DFT results

RPBE predicts that a defect pair of a carbon-for-sulfur substitution and a missing tungsten atom in 2H-WS₂ (2H polytype, at the measured lattice, charge -2, C1 symmetry, local vibrational mode: the 2nd highest of 4) has a harmonic wavenumber of 731 cm-1.
RPBE gives a defect pair of a manganese-for-titanium substitution and a missing titanium atom in rocksalt TiN (in the lowest-energy configuration along its migration path) (remark: not checked against measurements) a solute local moment of 3.3 Bohr magnetons and a total magnetization change on defect formation of 3.6 Bohr magnetons.
DD-r²SCAN gives a defect pair of a chlorine-for-carbon substitution and a missing silicon atom in 4H-SiC (P6₃mc) (on a hexagonal C lattice site and a quasi-cubic Si lattice site, total spin moment 1 μB in the 0 charge state and 0 μB in the -1 charge state) a (0/−) defect level above the top of the valence band of 2.10 eV and a (0/−) defect level below the bottom of the conduction band of 1.40 eV.
harmonic transition-state theory on rev-vdW-DF2 predicts that MoF₆* → MoF₅* + F* on Mo-precovered, Si-terminated tetragonal MoSi₂(112) (19.4 Mo/nm²) (1.24 nm² of surface per periodic cell) (remark: this method missed its lab check on clean surfaces' barriers; may be too fast, as any rise to the separated fragments isn't counted; further bonds break past the saddle) has a log10 of the reactive sticking coefficient at 300 °C of 0.0.
ωB97M-V//r²SCAN+rVV10 predicts that the ligand transfer F* + AlCl(CH3)2 → Cl* + AlF(CH3)2, which hands Cl to the added Zn atom (originally bonded to 5 F) on ZnF2(110) with one added ZnF2 unit (1.65 nm² cell) (remark: r2SCAN+rVV10 missed its lab check on barriers; a higher saddle may lie on the way; the product has a lower form) has an overall barrier including desorption (largest rise from any state to a later one) of 2.13 eV.
PBEsol ΔSCF on r²SCAN+rVV10 geometries gives a Br atom (bonded to Hf of the surface; accepting an H bond from O) of reacted SiBr4 (split into Br3Si (on Hf and O) and Br (on Hf)) on hydroxylated m-HfO₂(1̄11) slab with 2.3 singly coordinated and 2.3 bridge-bonded OH groups per nm² of surface (coverage = 0.76/nm2) (remark: not checked against measurements; other products may be lower) a Br 3d5/2 core-electron binding energy shift (ΔCEBE) relative to Br bound to Si in an isolated SiBr₄ molecule of -3.45 eV.
PBEsol ΔSCF on r²SCAN+rVV10 geometries gives a C atom (in C2H6N; bonded to 3 H and N; C-N 1.42 Å) of the adsorbed product of the step Ti(NMe2)4 → Ti(NMe2)3* + NMe2* on pristine AlN (101̄0) facet (coverage = 1.08/nm2) (remark: its lab check passed, but had no case like this; the product may have lower forms) a C 1s binding energy (referenced to the vacuum level of the adsorbate-free surface, calibrated to one measured line) of 290.53 eV.
r²SCAN+rVV10 predicts that the reaction As-Se + H2 → As-H + H-Se of one molecule with one As-Se bond in amorphous-phase As₂Se₃ (post-reaction structure for one scissile bond (2.67 Å, chosen for a low TS), attacked As center bound to 3 Se, leaving-group Se to 2 As at 108° to the scissile bond) (remark: a learned potential made the glass) has a d(As–Se) between the attacked and leaving atoms of 3.56 angstrom, a distance between the attacked As and the attacking H of the molecule of 1.54 angstrom, a distance between the attacking H of the molecule and the transferred H of 2.59 angstrom and a separation between the departing selenium and the hydrogen being transferred of 1.50 angstrom.